Simulation summary

WMo3S2Te6 (Pm), Bi substituting for Mo (site 3 of 3), 1 in 6 by mBEEF (remark: doubtful: it includes the strain energy of another functional's geometry) → substitution energy 2.69 eV
Y<sub>5</sub>AgIn<sub>4</sub> (P4/mmm), substitutional germanium on the indium site (Ge<sub>In</sub>) (14-fold site), sublattice concentration 1/16 by DFT-PBEsol → substitution energy -0.28 eV
A15 Ta<sub>3</sub>Au, substitutional vanadium on the tantalum site, sublattice concentration 1/24 by optB88-vdW (remark: doubtful: it includes the strain energy of another functional's geometry) → substitution energy 0.01 eV
InSiTe<sub>3</sub> (P-31m), substitutional tin on the indium site (Sn<sub>In</sub>), sublattice concentration 1/6 by HSE06+D3(BJ) (remark: doubtful: it includes the strain energy of another functional's geometry) → substitution energy 0.58 eV
BaSrHfNbO<sub>6</sub> (F-43m), substitutional fluorine on the oxygen site (F<sub>O</sub>), sublattice concentration 1/24 by SevenNet-0 (machine-learned potential) → substitution energy 0.79 eV
TiRhP (P31m), Se substituting for P (next to 6 Rh and 3 Ti), 1 in 9 by OFR2 → substitution energy 1.35 eV
double perovskite NaLa<sub>2</sub>RuO<sub>6</sub>, substitutional magnesium on the sodium site (Mg<sub>Na</sub>), sublattice concentration 1/4 by DFT-PBEsol (remark: not the ground state) → substitution energy -2.11 eV
ZrSnS2Se2 (P-3m1), Hf substituting for Sn, 1 in 4 by HSE06+D3(BJ) (remark: doubtful: it includes the strain energy of another functional's geometry) → substitution energy -3.20 eV
gamma2-Mn<sub>5</sub>Al<sub>8</sub>, substitutional ruthenium on the aluminum site (Ru<sub>Al</sub>) (next to 8 Al and 3 Mn), sublattice concentration 1/16 by DFT (LDA) (remark: doubtful: it includes the strain energy of another functional's geometry) → substitution energy 0.82 eV
Mg2LaPt2 (P2/m), Sn substituting for Mg, 1 in 12 by PET-OMAD-S (machine-learned potential) → substitution energy -0.24 eV
ordered Sr<sub>0.75</sub>Ca<sub>0.25</sub>Se (Pm-3m), substitutional silver on the strontium site (Ag<sub>Sr</sub>), sublattice concentration 1/12 by DFT (LDA) (remark: doubtful: it includes the strain energy of another functional's geometry) → substitution energy 5.53 eV
MoSi<sub>5</sub>C<sub>6</sub> (P3m1), substitutional gallium on the silicon site (Ga<sub>Si</sub>) (site 4 of 5), sublattice concentration 1/20 by DFT (r2SCAN) → substitution energy 1.89 eV
YSc4Pd5 (P4/mmm), Cu substituting for Pd (site 2 of 3), 1 in 20 by DFT (r2SCAN) → substitution energy 1.24 eV
Mg4IrZn (I4/m), Au substituting for Ir, 1 in 10 by DFT (r2SCAN) (remark: doubtful) → substitution energy 0.04 eV
YSi<sub>2</sub> (P6/mmm), substitutional gadolinium on the yttrium site (Gd<sub>Y</sub>), sublattice concentration 1/8 by hybrid DFT (HSE06) (remark: doubtful: it includes the strain energy of another functional's geometry) → substitution energy 0.06 eV
Ti<sub>3</sub>Si (Pm-3n), substitutional hafnium on the titanium site (Hf<sub>Ti</sub>), sublattice concentration 1/24 by hybrid DFT (HSE06) (remark: doubtful: the cells may differ in a second way, such as a distortion that only some of them made, so their differences needn't come from the stated change) → substitution energy 0.28 eV
Mg<sub>5</sub>P<sub>8</sub> (C2/m), substitutional calcium on the magnesium site (Ca<sub>Mg</sub>) (site 3 of 3), sublattice concentration 1/10 by DFT-PBEsol → substitution energy -1.10 eV
Sc<sub>3</sub>MnS<sub>6</sub> (R3), substitutional yttrium on the scandium site (Y<sub>Sc</sub>) (site 1 of 3), sublattice concentration 1/9 by hybrid DFT (HSE06) (remark: doubtful: it includes the strain energy of another functional's geometry) → substitution energy -0.34 eV
NbMoCr4 (F-43m), Re substituting for Mo, 1 in 4 by TPSS (remark: doubtful: it includes the strain energy of another functional's geometry) → substitution energy -0.16 eV
FeCo3Ni (R3m), Mn substituting for Fe, 1 in 7 by DFT (r2SCAN) (remark: doubtful) → substitution energy 0.13 eV
Ga<sub>3</sub>AlP<sub>3</sub>As (Pmm2), substitutional oxygen on the phosphorus site (O<sub>P</sub>) (site 3 of 6), sublattice concentration 1/12 by DFT-PBEsol → substitution energy -0.62 eV
Rh<sub>5</sub>PtAl<sub>6</sub> (C2/m), substitutional zinc on the aluminum site (Zn<sub>Al</sub>) (next to 6 Al, 1 Pt and 7 Rh), sublattice concentration 1/18 by DFT (r2SCAN) → substitution energy 0.85 eV
Hg<sub>3</sub>SSe<sub>2</sub> (Cm), substitutional zinc on the mercury site (Zn<sub>Hg</sub>) (next to 1 S and 3 Se), sublattice concentration 1/18 by hybrid DFT (HSE06) → substitution energy -1.11 eV
PtCu (Pmc2<sub>1</sub>), substitutional gold on the platinum site (Au<sub>Pt</sub>) (next to 9 Cu and 3 Pt), sublattice concentration 1/12 by r2SCAN+SOC (remark: doubtful: it includes the strain energy of another functional's geometry) → substitution energy 0.16 eV